With hybrid DFT (HSE06), we obtain for tetragonal MgH$_{2}$ in I4$_{1}$/amd a theoretical least direct gap of 5.80 eV.
Calculations on orthorhombic CsZnGaS$_{3}$ in C222$_{1}$ with DFT (r2SCAN) yield a density of 3.57 g/cm³, an energy above competing phases of 107 meV/atom and a cohesive energy of 3.36 eV/atom.
With r²SCAN+rVV10, we obtain for cubic Cs$_{2}$InGaF$_{6}$ in Fm-3m an energy of formation of -2.84 eV per atom.
With PBEsol+DMFT at 600 K, we obtain for tetragonal FeO in I4/mmm a magnetic ions' share of the states at the poorer edge of that gap of 0.0 %.
With G0W0 from r²SCAN, we obtain for SiO2N in Fdd2 a least direct gap by G0W0 from r2SCAN of 10.82 eV and an excess of the least direct gap over the band gap by G0W0 from r2SCAN of 0.00 eV.
Experimentally, NpF3 (P-3c1) has a density of 9.12 g/cm³ (298 K). Calculations on hexagonal NpF$_{3}$ in P6$_{3}$/mmc with r²SCAN+rVV10 yield a density of 9.25 g/cm³, an energy above competing phases of 74 meV/atom and a cohesive energy of 6.04 eV/atom.
With r²SCAN+rVV10, we obtain for tetragonal YOs$_{2}$Si$_{2}$ in I4/mmm a density of 10.53 g/cm³, an energy above competing phases of -94 meV/atom and a states at Fermi level of 0.53 per eV per atom.
Calculations on hexagonal GdNiP in P6$_{3}$/mmc with DFT (r2SCAN) yield a bulk modulus of 128 GPa.